formula, system, functional, remark, result
α-cristobalite SiO2(101) with 4.9 single silanols per nm², "band of the Si-O stretch of OH bonded to Si (mixed with the motion of the slab's own bonds; the higher in wavenumber of 2 such; 2 modes per cell) at the reacting site after the step O-SiMe3* + SiCl4 → O-SiCl3* + SiMe3Cl (earlier: SiMe3(NMe2) binds at O-H and loses NMe2 as HNMe2), 1.6 nm² cell", DFT-PBEsol, "not checked against measurements; the product may have lower forms; rough, from few k-points", "infrared intensity (per cell, summed over both in-plane directions) 240 km/mol"
unpassivated Si(100) reconstructed into asymmetric dimers with p(2×2) periodicity, "band of the antisymmetric N-C stretch of CH3 bonded to N (mixed with the rock of CH3 bonded to N; the 2nd highest in wavenumber of 3 such; one mode per cell) at the reacting site after the step HfCp(NMe2)3 → Hf(C5H5)(NMe2)2* + NMe2*, cell covering 1.2 square nanometres", r2SCAN+rVV10, not checked against measurements; the product may have lower forms, "infrared intensity (per cell, field normal to the surface) 8.0 km/mol"
β-Si3N4(0001) with 6.0 NH2/nm² and 6.0 NH/nm², "band of the twist of NH2 bonded to Hf and Si (mixed with the wag of NH2 bonded to Hf and Si; 2 modes per cell) at the reacting site before the step N-HfCl3* + N2H4 → N-HfCl2(NHNH2)* + HCl (earlier: HfCl4 binds at N-H and loses Cl as HCl), cell covering 1.5 square nanometres", DFT-PBEsol, not checked against measurements, "infrared intensity (per cell, field normal to the surface) 33 km/mol"
a-InGaZnO4 (6.9 OH/nm²), "band of the Si-H stretch of SiH2 bonded to two O (the lower in wavenumber of 2 such; one mode per cell) at the reacting site after the step O-H* + O-SiH2(NEt2)* → (O)2SiH2* + HNEt2 (earlier: SiH2(NEt2)2 binds at O-H and loses NEt2 as HNEt2), cell covering 1.2 square nanometres", rev-vdW-DF2, "not checked against measurements; one small patch, and a learned potential made the glass; the product may have lower forms", "infrared intensity (per cell, field normal to the surface) 12 km/mol"
Ru(0001) (clean), "band of the wag of H bonded to Ru and Si (the lower in wavenumber of 2 such; one mode per cell) at the reacting site before the step SiH3* → SiH2* + H* (earlier: SiH4 dissociates at its bond to H), cell covering 1.0 square nanometres", rev-vdW-DF2, "not checked against measurements; other bonds also changed, which the equation doesn't show", "infrared intensity (per cell, field normal to the surface) 0.2 km/mol"